## Au2GaAsSe4 (space group I-4, #82)
PET-OMat-S (machine-learned potential) results
formation energy: -0.11 eV/atom

## VCo3 (space group I4/mmm, #139), using the VPd3 cell parameters
r²SCAN results
remark: doubtful
mean distance to the nearest neighbour: 2.726 Å
mean distance from the Co site to its 12 nearest neighbours: 2.735 Å

## RbKSc2Sb2O (space group I4mm)
revTPSS results
density of states within about 0.2 eV of the Fermi level: 0.058 states/eV per atom

## FePt5 (space group Cmmm, #65), AFM, alternating (010) planes
r²SCAN results
density of states within about 0.4 eV of the Fermi level: 0.806 states/eV per atom
largest spin moment on one atom: 3.509 μB